Compound & Symmetry & Case & Functional & Remark & Result \\
\hline
GeSSe & - & substitutional arsenic impurity at the selenium site in a sheet, doped with 8.33% arsenic & PBEsol & doubtful & work function Φ 4.0 eV \\
monoclinic LaCuO$_{3}$(001) surface & P2$_{1}$/c & 12.5-Å-thick slab & HSE06 & - & theoretical min. direct gap 2.735 eV \\
orthorhombic TaAlB(100) surface & Cmcm & 4.9-Å-thick slab & PBEsol & - & work function Φ 4.7 eV \\
orthorhombic PuBr$_{3}$ (plutonium tribromide) & Cmcm & - & r2SCAN+D3(BJ) & - & net magnetic moment μ 1.2 μ_B/atom \\
rhombohedral Pt$_{3}$Ni$_{5}$(11$\bar{2}$0) surface & R3m & 6.6-Å-thick slab & r2SCAN & doubtful: it includes the strain energy of another functional's geometry & surface energy per unit area 2.1 J/m2 \\
orthorhombic LaPtSiGe & Amm2 & - & BEEF-vdW & - & theoretical electronic band gap 0.0 eV \\
RbK2I3 & Immm & (100) surface, 10.0 Å film & HSE06 & - & theoretical min. direct gap 4.388 eV \\
Cs6Fe2O5 & Cm & Ba substituting for Cs (18-fold site), 1 in 12 & TASK & - & net spin magnetization integrated over the cell 1 μ_B; largest local spin magnetic moment μ$_{spin}$ 3.631 μ_B \\